DFT results

Formula & Symmetry & System & Theory & Remark & Result \\
\hline
silanol-terminated (101) alpha-cristobalite SiO$_{2}$ with 4.9 Q³ Si-OH sites per nm² & - & ordered monolayer of the aminosilane C16H34F3NSi (O-H* + R-SiMe2(NMe2) → O-SiMe2R* + HNMe2, R = 12,12,12-trifluorododecyl), packing density 2.45 molecules/nm², 2 per supercell & rev-vdW-DF2 & this kind of calculation missed its lab check; such changes were mostly too negative & ΔΦ (vacuum level shift, no band bending) -0.47 eV \\
aqueous-phase Si–Br cleavage through HF attack on a SiH$_{2}$(SiH$_{3}$)–Br cluster representing silicon after halogen etching & - & associative pathway, 3 additional explicit waters, etchant concentration 1 mol/L & PBE0-D3(BJ)/SMD//B3LYP-D4 & this method missed its lab check; no saddle was found, so a constrained structure stands in for it & Gibbs energy of the Si–Br cleavage transition state (TS2) at 25 °C measured from the reactants at infinite separation 37.1 kJ mol⁻¹ \\
Al(CH$_{3}$)$_{3}$* on CH$_{3}$-precovered Ru(0001), 5.9 CH$_{3}$ nm⁻² & - & 1.02 nm² of surface per periodic cell & optB88-vdW//rev-vdW-DF2 & the same calculation in rev-vdW-DF2 missed its lab check on clean surfaces; the layer rearranges into a higher form than its reference, and a lower one may exist; an adsorbed state may be short-lived & change in E$_{ads}$ with respect to the pristine surface (positive = less strongly bound) 0.48 eV \\
low-density amorphous InGaZnO$_{4}$ (5.24 g/cm³) & - & O atom (of those within 4 Å) whose 1s level changes most at an O vacancy (charge 0) & r²SCAN ΔSCF & not checked against measurements; a learned potential made the glass; some sites aren't minima in HSE06; some sites include a lasting rearrangement of the glass & average O 1s BE shift for the 5 sites with 1 In and 2 Ga nearest neighbors (vs. the O mean in the defect-free film) 0.09 eV; mean O 1s core-level binding-energy shift over the 7 sites bonded to 1 In, 1 Ga and 1 Zn (relative to the O mean in the defect-free film) -0.33 eV \\
SiCl$_{3}$CH$_{2}$CHCH$_{2}$ adsorbed on NiSi(111) exposing both Ni and Si atoms & - & - & r²SCAN+rVV10//rev-vdW-DF2 & the same calculation in rev-vdW-DF2 missed its lab check & adsorption energy, with more negative values meaning stronger binding -2.05 eV; E$_{form}$ using CH$_{4}$, SiH$_{4}$, HCl and H$_{2}$ gases as references -1.38 eV \\
Li_i in amorphous CaMgSi$_{2}$O$_{6}$ & - & charge state q = +1, lowest-energy site per supercell, averaged over supercells & DFT-r2SCAN & a learned potential made the glass & Bader charge of Li 0.91 e; total spin moment M$_{tot}$ 0 μ_B \\
AuTe2I & Pmma, orthorhombic & structure optimized with r2SCAN, axes chosen so that a > c > b & PBEsol + Boltzmann transport with a constant mean free path & the same calculation in r2SCAN missed its lab check; without dispersion, so weakly bound layers or chains may lie too far apart; its Fermi surface is small, so slight doping could change this greatly; so anisotropic that a polycrystal's value can lie far from the mean & apparent charge-carrier density from the modulus of the mean Hall constant at 295 K 0.0696 ×10²² cm⁻³; 295 K Hall mobility per nm of MFP 5.25 cm²/Vs \\
the gas-phase ion-pair formation e⁻ + LaI2(OH) → LaI(OH)⁺ + I⁻ + e⁻ & - & - & ωB97M-V//ωB97X-D3(BJ) & not checked against measurements & reaction threshold energy from thermochemistry at 0 K 6.42 eV \\
Σ7 (321)[-111] symmetric tilt grain boundary in CsCl-type RuAl & - & - & PBEsol + Landauer transport & the same calculation in r2SCAN missed its lab check on pure metals' clean boundaries & RA product 1.07 fΩ m²; average reflection probability R 59.4 %; Landauer conductance per unit area 0.5563 ×10¹⁵ S/m² \\
gas-phase reaction AlH3(PH3) → AlH3 + PH3 & - & - & ωB97M(2)//PBE0-D3(BJ) & this method missed its lab check & reaction enthalpy for bond cleavage at 298 K 55.1 kJ mol⁻¹ \\
AlHMe2 adsorbed on bare Cu(111) & - & not dissociated, surface concentration 1.14E14 cm-2 & r²SCAN+rVV10 & - & surface distortion energy 0.03 eV; adsorbate preparation energy 0.81 eV; interaction energy of the strained adsorbate and surface in the distortion/interaction analysis -2.58 eV; E$_{ads}$,nl (nonlocal dispersion part of the adsorption energy) -0.37 eV \\
gas-phase dissociation MoCp(allyl)(CO)2⁻ (rearranged) → MoCp(allyl)(CO)⁻ + CO & - & - & ωB97M-V//ωB97X-D3(BJ) & not checked against measurements & ΔE of dissociation at 0 K 0.90 eV \\